Simulation summary

formula	space group	case	method	result	experiment
rhombohedral ordered In₀.₅Ga₀.₅Te	R3̄m, no. 166	nickel atom occupying an indium lattice site, 1 in 7	PBEsol	lattice parameter a 4.182 Å; lattice parameter c 20.40 Å; ⟨d⟩ from the doped site to its 6 NNs 2.713 Å; atomic volume change ΔΩ/Ω0 -3.284 %	-
rock-salt TiC	Fm3̄m, no. 225	-	PBEsol	lattice parameter a 4.295 Å; theoretical density 5.021 g/cm^3; average nearest-neighbor distance 2.147 Å; average nearest-neighbor distance around Ti (CN = 6) 2.147 Å	a = 4.328 Å (B1 (NaCl), MC_x), density 4.939 g/cm³ (NaCl type)